First-principles data

Compound & Symmetry & Case & Method & Substitution energy [eV] \\
\hline
Ga2InScO6 & R3 & Cd substituting for Ga (CdGa) (site 1 of 2), 1/8 substitution & PET-OMat-S (machine-learned potential) & 3.37 \\
La3Ag4Sn4 & C2/m & Ba substituting for La (6-fold site), 1 in 9 & PBEsol & 0.74 \\